Computed values

the tetragonal polymorph of HfO₂ (P42/nmc) with 6.25% of its cation sites taken by Sc and 3.12% by Mo (zero stress, one Hf₂₉Sc₂MoO₆₄ special quasirandom structure (SQS)) was studied in r²SCAN+rVV10, where its effective number of nearest neighbors of Sc equals 6.4, its average first-shell bond length of Sc equals 2.156 Å, its effective number of nearest neighbors of Hf equals 6.6, its average first-shell bond length of Hf equals 2.136 Å, its effective number of nearest neighbors of Mo equals 4.0 and its average first-shell bond length of Mo equals 1.802 Å.

Within r²SCAN+rVV10, Sc,P co-doped antipolar orthorhombic Pbca HfO₂ with 6.25% Sc and 6.25% P on the cation sites (zero stress, one Hf₂₈Sc₂P₂O₆₄ special quasirandom structure (SQS)) is found to have an effective number of nearest neighbors of Sc of 5.9, an average first-shell bond length of Sc of 2.128 Å, an effective number of nearest neighbors of Hf of 6.5, an average first-shell bond length of Hf of 2.123 Å, an effective number of nearest neighbors of P of 4.0 and an average first-shell bond length of P of 1.565 Å.